Calculated properties

DFT-r2SCAN predicts that Pt5V in P4/mmm has a volume of 14.9 Å³/atom.